We ran HSE06 on P at an interstitial site in monoclinic hafnium(IV) oxide (P21/c) (in the lowest-lying minimum on its diffusion path) (remark: not checked against measurements) and found that its defect relaxation volume in charge state -1 at EF = E_VBM is 8.1 Å^3 and its relaxation volume (charge state -1, electron reservoir at the CBM) is 8.0 Å^3.

We ran RPBE on the Mg–vacancy pair in copper (in the lowest-lying minimum on its diffusion path) (remark: the same calculation in PBEsol missed its lab check) and found that its defect relaxation volume is 2.0 Å^3.

When F at an interstitial site in disilicon dinitride oxide (Cmc21) (in the lowest-lying minimum on its diffusion path) is calculated with HSE06 (remark: not checked against measurements), the defect relaxation volume in charge state -1 at EF = E_VBM is 6.4 Å^3 and the relaxation volume (charge state -1, electron reservoir at the CBM) is -2.9 Å^3.

We ran DD-r2SCAN on a pair made of a Si vacancy and O at an interstitial site in beta-trisilicon tetranitride (P63/m) (most stable configuration of each charge state) (remark: not checked against measurements) and found that its defect relaxation volume in charge state -3 at EF = E_VBM is 7.9 Å^3 and its relaxation volume (charge state -3, electron reservoir at the CBM) is 1.2 Å^3.